## CrRh<sub>3</sub> (Pm-3m), Pt at the Rh position, doped with 16.7% platinum
DFT-r2SCAN results
N(E) within ~0.4 eV of E<sub>F</sub>: 1.033 states/eV per atom
spin polarisation in the vicinity of the Fermi level: 28.97 %
net μ<sub>spin</sub> per cell: 3.641 Bohr magnetons
largest local magnetic moment (spin contribution): 2.812 Bohr magnetons

## CuCdAlS<sub>3</sub> (Cm), (010) slab, thickness t = 5.7 Å
vdW-DF2 results
remark: doubtful: it includes the strain energy of another functional's geometry
E<sub>surf</sub>: 0.61 J/m2

## Ru<sub>3</sub>Rh (Imm2), (100) slab, thickness t = 5.4 Å
HSEsol results
remark: doubtful: it includes the strain energy of another functional's geometry
E<sub>surf</sub>: 3.72 J/m2

## Ni<sub>6</sub>GaAl<sub>5</sub> (Cmmm)
DFT-HSE06 results
remark: doubtful: it includes the strain energy of another functional's geometry
formation energy: -0.68 eV per atom

## Cd<sub>5</sub>HgSe<sub>4</sub>Te<sub>2</sub> (Cm)
DFT-HSE06 results
a-axis lattice constant: 16.45 Å
b-axis length: 4.451 Å
lattice constant c: 10.59 Å

## Zr<sub>2</sub>TiSe<sub>6</sub>, neutral Se vacancy in a sheet, 36-atom supercell, referenced to the pure elements
DFT-PBEsol results
E<sub>f</sub>: 1.98 eV

## BaFeTeO<sub>6</sub> (P312), (11-20) slab, thickness t = 7.6 Å
DFT-HSE06 results
largest local magnetic moment (spin contribution): 4.106 Bohr magnetons

## cubic SrTiO<sub>3</sub>, Er at the Sr position, substituted fraction x = 1/8
DFT-PBEsol results
a-axis lattice constant: 3.885 Å